First-principles data

According to HSE06 ΔSCF on r²SCAN geometries, a Zn atom (neighbours O at 1.91, 1.94 and 2.03 Å; H at 1.64 Å; nearest metal Zn at 2.99 Å; 1.64 Å from the defect) at an O vacancy holding one H (charge -1; as H on metal; the missing O was bonded to 2 Ga and 2 Zn; nearest metals Ga at 1.3 Å, Zn at 1.8 Å, Zn at 2.1 Å, Zn at 3.2 Å and Zn at 3.4 Å) in amorphous Ga-Zn-O with Ga:Zn = 1:1 (remark: not checked against measurements; a learned potential made the glass; metals trap two of the electrons, and in HSE06 such forms are almost never as stable as charge +1; without the cell's charged background, about 0.2 eV higher per unit of positive charge) has a core-level Zn 2p binding-energy shift (relative to its element's mean in the defect-free film) of -0.49 eV.
According to DD-PBE0, oxygen vacancy in amorphous In–Ga–Zn–O (In:Ga:Zn = 2:1:1) (mean over sites) (remark: a learned potential made the glass; not checked against measurements; some of its traps are shallow in r2SCAN, and may ionise in a larger cell) has a transition level below conduction band (+2/0) of 0.10 eV, a transition level below conduction band (+2/0, after any downhill hop at each charge) of -0.07 eV and a transition level below conduction band (+2/0, with both charges kept at one site) of 0.35 eV.
At the LC-ωPBE-D3(BJ)/SMD//B3LYP-D4 level, the breaking of the Ti-O bond in a cluster model of TiO2, Ti(OH)3-OTi(OH)3, on reaction with H2PO4⁻ in the aqueous phase (3 further explicit waters, etchant at 1 mol/L, a path on which the metal first binds the new group) (remark: this method missed its lab check; includes the metal's uptake of water; the metal may hold too few waters; forms with a further bridge, which can be much lower, were left out) shows a Gibbs energy of the reactant complex relative to the separated reactants (25 °C) of -7.3 kJ/mol, a Gibbs energy of the first transition state relative to the separated reactants (Ti-O forms, 25 °C) of -2.3 kJ/mol, a Gibbs energy of the first intermediate relative to the separated reactants (with the bond whole and a new group other than water on the metal, 25 °C) of -29.1 kJ/mol, a Gibbs energy of the second transition state relative to the separated reactants (Ti-O forms, 25 °C) of -19.0 kJ/mol, a Gibbs energy of the second intermediate relative to the separated reactants (with the bond whole and a new group other than water on the metal, 25 °C) of -44.7 kJ/mol and a Gibbs energy of the third transition state relative to the separated reactants (2 H transfers, 25 °C) of 11.5 kJ/mol.
At the optB88-vdW//r²SCAN+rVV10 level, the reaction O-H* + Ru(PhEt)(Et-chd) → O-Ru(PhEt)(Et-chd·H)* (Ru(PhEt)(Et-chd) = (1-ethyl-1,4-cyclohexadiene)(ethylbenzene)ruthenium) at a full inhibitor layer of acetic acid (bound by AcOH + OH* → C2H3O2* + H2O; 3.4 per nm²), less one molecule per cell, on amorphous SiO2 with 4.1 OH/nm² (1.45 nm² cell) (remark: not checked against measurements; a spectator ligand has slipped on or left its metal; an unconfirmed saddle; crowded by its periodic images; one patch of a glass that a learned potential made; the slab has a lower form) shows an activation barrier (from the adsorbed state) of 1.56 eV.
At the r²SCAN+rVV10//rev-vdW-DF2 level, the dissociation of adsorbed SiF4 into adsorbed SiF3 and F on the Co/Si-terminated CoSi(100) surface (remark: not checked against measurements; the slab's lower magnetic state isn't used) shows a reaction energy (each species adsorbed separately) of -0.64 eV.
At the ωB97M-V//ωB97X-D3(BJ) level, gaseous Mo(CO)4(N2) (name: tetracarbonyl(dinitrogen)molybdenum) shows a C 2p share of the extra electron's orbital in the relaxed anion of 35 %, a Mo 4d share of the extra electron's orbital in the relaxed anion of 22 %, a O 2p share of the extra electron's orbital in the relaxed anion of 13 %, a N 2p share of the extra electron's orbital in the relaxed anion of 12 %, a Mo 5s share of the extra electron's orbital in the relaxed anion of 5 % and a share of the extra electron's orbital in the relaxed anion that lies outside the free atoms' occupied shells of 8 %.
At the HSE06-D3(BJ)//r²SCAN+rVV10 with a ωB97M-V cluster correction level, the etch step (*Si)Ge(OH)3 + H2O(g) → *SiH + Ge(OH)4(g) (H2O breaking the last Ge-Si back bond; once the site has reacted with 2 H2O) on H/Si0.5Ge0.5(100)-(2×1) at a coverage of one H on each dimer atom (at the Ge that starts bonded to O at 1.78, O at 1.79, O at 1.80 and Si at 2.39 Å, whose 2.39 Å bond breaks, 1.22 nm² cell) (remark: not checked against measurements; may include the relief of strain in an etched pit; one random arrangement of the alloy) shows a reaction energy (from the separated reactants to the separated products) of 0.13 eV, a reaction energy (from the separated reactants to the adsorbed products, before desorption) of -0.36 eV and a desorption energy of the gaseous product of 0.49 eV.
According to ωB97M-V//ωB97X-D3(BJ), gaseous SeO2 (name: selenium dioxide) has a ground-state spin multiplicity of 1.
According to PBE0-D3(BJ)/SMD//B3LYP-D4, the aqueous cleavage of the In-O bond of In(OH)2(H2O)-OSn(OH)3 (a cluster model of an oxide of In, Ga, Zn or Sn, such as IGZO or ITO) by HF (3 further explicit waters, etchant at 1 mol/L, a path on which the metal first binds the new group) (remark: this method missed its lab check; includes the metal's uptake of water; the metal may hold too few waters; forms with a further bridge, which can be much lower, were left out) has a Gibbs energy of the reactant complex relative to the separated reactants (25 °C) of -75.6 kJ/mol, a Gibbs energy of the first transition state relative to the separated reactants (In-F forms, 25 °C) of -48.0 kJ/mol, a Gibbs energy of the intermediate relative to the separated reactants (with the bond whole and a new group other than water on the metal, 25 °C) of -92.8 kJ/mol, a Gibbs energy of the second transition state relative to the separated reactants (In-O breaks, 25 °C) of -49.7 kJ/mol and a Gibbs energy of the product complex relative to the separated reactants (25 °C) of -65.9 kJ/mol.
At the r²SCAN+rVV10//rev-vdW-DF2 level, the elementary step CH2CCH2* + * → CH2CCH* + H* on Cu(111) (remark: the same calculation in rev-vdW-DF2 missed its lab check) shows an activation barrier from the adsorbed reactant of 1.02 eV and an energy of the transition state relative to the gas-phase reactant of 0.02 eV.
At the detailed balance with unit sticking on optB88-vdW//rev-vdW-DF2 level, Al(iPr-amd)I2 adsorbed on Al-terminated θ-CuAl2(001) (iPr-amd: N,N'-diisopropylacetamidinate) (remark: the same calculation in rev-vdW-DF2 missed its lab check on binding energies; some starts fell apart, so it may be short-lived) shows a log10 of the desorption rate constant in s⁻¹ (200 °C) of 6.3, a log10 of the desorption rate constant in s⁻¹ (300 °C) of 9.0 and a log10 of the desorption rate constant in s⁻¹ (400 °C) of 10.8.
At the r²SCAN-D4//ωB97X-D3(BJ) level, the gas-phase ion-pair formation e⁻ + TiCl(OMe)2 → TiCl(OMe)⁺ + OCH3⁻ + e⁻ (remark: not checked against measurements) shows a thermochemical threshold energy at 0 K of 10.23 eV.
According to r²SCAN ΔSCF on r²SCAN+rVV10 geometries, a Ga atom (bonded to H and 3 Cl) of intact adsorbed GaCl3 on Si(100)-(2×1) with the dangling bond of every dimer atom saturated by one H (coverage 0.85 per nm²) (remark: its lab check passed, but had no case like this; its calibration, in a metal, may not carry over; at best metastable, as a reacted form is lower) has a core-level Ga 2p3/2 binding energy (from the vacuum level of the adsorbate-free surface, calibrated to one measured line) of 1123.29 eV.
At the ωB97M-V//ωB97X-D3(BJ) level, the gas-phase dissociative electron attachment e⁻ + SnMe3(acac) → SnMe3⁻ + acac (acac: acetylacetonato) (remark: not checked against measurements) shows a thermochemical threshold energy at 0 K of 1.72 eV.
According to r2SCAN, Ar(i) in rhombohedral BaTiO3 (remark: the spin is unsure; a lower state may be missing) has a unpaired electrons (charge +4) of 0.0.
According to transition-state theory on RPBE with r²SCAN+rVV10's prefactor, a single Cu adatom on Mo(110) with Ni in a quarter of its top layer (remark: not checked against measurements; the added element's arrangement is assumed) has a rate per path of hopping in the easiest direction (25 °C) of 800000 s⁻¹, a rate per path of hopping in the easiest direction (100 °C) of 1.7e+07 s⁻¹, a rate per path of hopping in the easiest direction (250 °C) of 5.2e+08 s⁻¹ and a rate per path of hopping in the easiest direction (400 °C) of 3.5e+09 s⁻¹.
At the LAK on r²SCAN geometries level, a Zn atom (bonded to 4 O; 3.75 Å from the defect) at an O vacancy (charge 0; the missing O was bonded to 1 In, 1 Ga and 1 Zn; nearest metals Zn at 1.7 Å, In at 1.8 Å, Ga at 2.4 Å, Zn at 2.9 Å and In at 3.2 Å) in amorphous InGaZnO_x (In/Ga/Zn molar ratio 2/1/2) (remark: such values missed their lab check; a learned potential made the glass) shows a quadrupole coupling C_Q of ⁶⁷Zn of -17.6 MHz.
According to r2SCAN, wurtzite AlN alloyed with Sc at 25% of the cation sites ((0001) film at +3% biaxial strain, one quasi-random Al36Sc12N48 cell, uniform polarization reversal through the layered hexagonal structure) (remark: not checked against measurements) has a switching barrier of 111.4 meV per formula unit and an energy of the reversed state relative to the start, with the dopants left in place of 3.3 meV per formula unit.
According to B3LYP-D4/C-PCM with no outer waters, the aqueous species TeOF2(OH)3⁻ (octahedral, singlet) has a highest harmonic wavenumber of 3735 cm-1.
According to a collision-limit estimate on r²SCAN-D4//PBE0-D3(BJ) with Lindemann falloff, the gas-phase reaction ZrCpCl3 → ZrCl3 + Cp (remark: not checked against measurements) has a log10 of an upper bound on the rate constant in s⁻¹ (300 °C, in 100 Pa of N2) of -16.7.
At the HSE06 on r²SCAN+rVV10 geometries level, ZrO2:Ge (Pca2₁, Ge on 3.12% of cation sites) (stress-free, one quasi-random Zr31GeO64 cell, lowest unconstrained path found for polarization reversal in 32 formula units) (remark: not checked against measurements) shows a switching barrier of 15.7 meV per formula unit.
At the HSE06 on r²SCAN geometries level, a Ga atom (bonded to 5 O at 1.88 to 2.03 Å) in amorphous Ga-Zn-O with Ga:Zn = 2:1 (defect-free, quenched sample 2) (remark: such values missed their lab check; a learned potential made the glass) shows a quadrupole coupling C_Q of ⁷¹Ga of -12.2 MHz.
According to rev-vdW-DF2, an ordered monolayer of the thiol C12H23F3S (R-SH → RS* + H*, R = 12,12,12-trifluorododecyl, H* on a surface anion) on adsorbate-free monoclinic HfO2(-111) surface (2.29 molecules per nm², 1 per cell) (remark: this kind of calculation missed its lab check) has a monolayer thickness (from the uncoated surface's top atom to the molecules', not counting H) of 8.5 Å.
At the r²SCAN+rVV10 level, the band of the Mo-O stretch of O bonded to Al and Mo (mixed with the Al-O stretch of O bonded to Al and Mo; one mode per cell) at the reacting site after the step MoO2Cl2 → MoO2Cl* + Cl* on bare AlN(10-10) (0.9 nm² cell) (remark: not checked against measurements; the product may have lower forms) shows an infrared intensity (per cell, field normal to the surface) of 0.1 km/mol.
At the r²SCAN+rVV10 level, zinc blende Al0.67Sc0.33N with Lu on 2.08% of the cation sites (stress-free, one quasi-random Al31Sc16LuN48 cell) (remark: the same calculation in HSE06 missed its lab check) shows a calculated band gap (counting any defect levels) of 3.18 eV.
At the r²SCAN+rVV10//PBE0-D3(BJ) level, the gas-phase reaction Ni(CH2CHCH2)Cp → Ni + cyclo[CH(CH2CHCH2)CHCHCHCH] (remark: the same calculation in ωB97M-V missed its lab check on main-group barriers; the saddle lies below the separated products; the products need a change of spin) shows an activation enthalpy at 298 K (one step) of 181.7 kJ/mol.
At the r²SCAN+rVV10 level, the reaction Ru(PhEt)(Et-chd·H)* + H2 → RuH(PhEt)* + Et-chd·H2 on Cu2O(100) with 5.6 bridging OH per nm² (a model of copper's native oxide), carrying the product of O-H* + Ru(PhEt)(Et-chd) → O-Ru(PhEt)(Et-chd·H)* (1.43 nm² cell) shows a length of the new Ru-H bond in the product of 1.66 Å.
According to HSE06 on r²SCAN geometries (VASP), Tl on Al's site at the intrinsic stacking fault on (111) in AlP [F-43m, #216] (charge 0) (remark: not checked against measurements) has a segregation energy (on the site nearest the fault plane, negative if bound) of -0.006 eV and a segregation energy (on the lowest site near the fault, negative if bound) of -0.020 eV.
At the HSE06 on r²SCAN geometries level, an O atom (bonded to 3 In and 1 Ga; 3.95 Å from the defect) at an O vacancy (charge +2; the missing O was bonded to 2 In and 2 Ga; nearest metals Ga at 2.2 Å, In at 2.6 Å, In at 2.7 Å, Ga at 2.7 Å and Ga at 3.4 Å) in amorphous In-Ga-O with In:Ga = 2:1 (remark: such values missed their lab check; a learned potential made the glass) shows a quadrupole coupling C_Q of ¹⁷O of -2.75 MHz.
At the transition-state theory on r²SCAN+rVV10 level, the reaction Hf(OtBu)4 → C16H35HfO4* + H* (by C-H scission; Hf(OtBu)4 = tetrakis(tert-butoxo)hafnium) at a full inhibitor layer of pyridine (bound by pyridine → pyridine*; 2.5 per nm²), less one molecule per cell, on pristine Ru(0001) (1.57 nm² cell, gas at 10 Pa) (remark: not checked against measurements; assumes that the H is carried off; with estimated vibrations) shows a log10 of the net rate per site in s⁻¹, ignoring competing reactions (150 °C) of 2.7, a log10 of the net rate per site in s⁻¹, ignoring competing reactions (250 °C) of 1.1 and a log10 of the net rate per site in s⁻¹, ignoring competing reactions (350 °C) of 0.0.
At the ωB97M-V//ωB97X-D3(BJ) level, the gas-phase dissociation BuPO3H2 → nBu + PO(OH)2 (parent molecule: butylphosphonic acid) (remark: not checked against measurements) shows a bond dissociation energy at 0 K of 3.95 eV.
According to transition-state theory on rev-vdW-DF2//r²SCAN+rVV10, the reaction [C4H10O3P]* + Ru(tmm)(CO)3 → [C4H10O3P]Ru(tmm)(CO)2* + CO (Ru(tmm)(CO)3 = tricarbonyl(trimethylenemethane)ruthenium) at a full inhibitor layer of butylphosphonic acid (bound by BuPO3H2 + OH* → PC4H10O3* + H2O; 1.4 per nm²), less one molecule per cell, on amorphous WO3 with 4.1 OH/nm² (model of the native oxide on W) (1.46 nm² cell, gas at 10 Pa) (remark: not checked against measurements; an unconfirmed saddle; one patch of a glass that a learned potential made; with estimated vibrations) has a log10 of the rate constant of the reaction from the adsorbed state in s⁻¹ (250 °C) of -7.5.